Compound & Case & Method & Remark & Length of the reacting C–H bond in the transition-state structure [Å] & Length of the reacting H–Ru bond in the transition-state structure [Å] & Length of the reacting C–Ru bond in the transition-state structure [Å] \\
\hline
bare Ru(0001) surface & reaction Hf(NMe2)4 → C8H23HfN4* + H* (by C-H scission; Hf(NMe2)4 = tetrakis(dimethylamido)hafnium) at a full inhibitor layer of CF3COOH (bound by CF3COOH → C2O2F3* + ½ H2; 6.3 per nm²), 1.57 nm² cell & r²SCAN+rVV10 & other bonds change too; the inhibitors move aside, over an unknown barrier & 1.58 & 1.96 & 2.51 \\